First-principles data

compound & symmetry & functional & density of states at the Fermi level [per eV per atom] \\
\hline
La$_{6}$AgSi$_{2}$ (lanthanum silver silicide) & Immm, #71 & r²SCAN & 0.95 \\